Simulation summary

Hf$_{2}$Ti$_{2}$CN [Cmmm, #65] was studied in DFT (PBEsol), where its mean density of states in a window of roughly ±0.2 eV centred on E$_{F}$ equals 0.537 states/eV per atom, its G$_{H}$ equals 118.9 GPa, its Hill-averaged Young's modulus equals 297.7 GPa, its intraband plasma frequency ω$_{p}$ (isotropic average) equals 3.702 eV, its ⟨ρλ⟩ (orientational average) equals 14.13 10⁻¹⁶ Ω m² and its Poisson's ratio ν$_{H}$ in the Hill approximation equals 0.252. Within DFT (r2SCAN), the cadmium zirconium nitride CdZr$_{3}$N [Pmmm, #47] (cell parameters taken from MgZr$_{3}$N) is found to have a mean density of states in a window of roughly ±0.2 eV centred on E$_{F}$ of 0.578 states/eV per atom, an intraband plasma frequency ω$_{p}$ (isotropic average) of 3.268 eV and a ⟨ρλ⟩ (orientational average) of 19.32 10⁻¹⁶ Ω m². intermetallic CuZnIn$_{2}$ [P6$_{3}$/mmc, #194] (cell parameters taken from IrZnIn$_{2}$) was studied in DFT (r2SCAN) (remark: doubtful), where its mean density of states in a window of roughly ±0.2 eV centred on E$_{F}$ equals 0.276 states/eV per atom. Within mBEEF, Mn$_{2}$B (dimanganese boride) [I4/mcm, #140] is found to have a mean density of states in a window of roughly ±0.2 eV centred on E$_{F}$ of 0.810 states/eV per atom. Ca2AuNi2 [Immm] was studied in WC, where its mean density of states in a window of roughly ±0.2 eV centred on E$_{F}$ equals 0.514 states/eV per atom. Within DFT (r2SCAN), intermetallic MoNb [Fd-3m, #227] (cell parameters taken from TaNb) is found to have a mean density of states in a window of roughly ±0.2 eV centred on E$_{F}$ of 0.771 states/eV per atom. Within DFT (r2SCAN), the palladium platinum silicide PdPtSi$_{2}$ [Pmn2$_{1}$, #31] is found to have a mean density of states in a window of roughly ±0.2 eV centred on E$_{F}$ of 0.254 states/eV per atom. ZrRuZn2 [P4/mmm] (on the lattice of ZrRuAu2) was studied in LDA+SOC, where its mean density of states in a window of roughly ±0.2 eV centred on E$_{F}$ equals 0.710 states/eV per atom. intermetallic NbCo [P2/m, #10] was studied in DFT (r2SCAN), where its mean density of states in a window of roughly ±0.2 eV centred on E$_{F}$ equals 1.087 states/eV per atom. the chromium iridium telluride CrIrTe [Cmcm, #63] was studied in rVV10, where its mean density of states in a window of roughly ±0.2 eV centred on E$_{F}$ equals 0.432 states/eV per atom, its G$_{H}$ equals 44.74 GPa, its Hill-averaged Young's modulus equals 106.5 GPa and its Poisson's ratio ν$_{H}$ in the Hill approximation equals 0.190. Within BEEF-vdW, 3R-copper(I) ferrite is found to have a mean density of states in a window of roughly ±0.2 eV centred on E$_{F}$ of 0.590 states/eV per atom, a ⟨v$_{F}$⟩ of 1.392 10⁵ m/s, an electron spin polarization in an energy window around E$_{F}$ of -24.05 % and a highest spin moment of any atom of 3.929 μB. In experiments on it, the ordered moment is 4.4 μB (delafosite, for Fe). Within MGGAC, FeB-type titanium monosilicide [Pnma, #62] (-0.5% equibiaxial strain in (001)) is found to have a mean density of states in a window of roughly ±0.2 eV centred on E$_{F}$ of 0.260 states/eV per atom. Within DFT (LDA), InGaSbP [P4/nmm, #129] (remark: doubtful) is found to have a mean density of states in a window of roughly ±0.2 eV centred on E$_{F}$ of 0.360 states/eV per atom. Within AM05, ZnCd$_{3}$S$_{2}$Se$_{2}$ [R3m, #160] is found to have a mean density of states in a window of roughly ±0.2 eV centred on E$_{F}$ of 0.209 states/eV per atom. the platinum tin antimonide PtSnSb [Pmn2$_{1}$, #31] was studied in DFT (r2SCAN), where its mean density of states in a window of roughly ±0.2 eV centred on E$_{F}$ equals 0.311 states/eV per atom, its intraband plasma frequency ω$_{p}$ (isotropic average) equals 4.815 eV and its ⟨ρλ⟩ (orientational average) equals 18.63 10⁻¹⁶ Ω m². MgAgZn [P-6m2] was studied in AM05, where its mean density of states in a window of roughly ±0.2 eV centred on E$_{F}$ equals 0.274 states/eV per atom and its ⟨v$_{F}$⟩ equals 10.55 10⁵ m/s.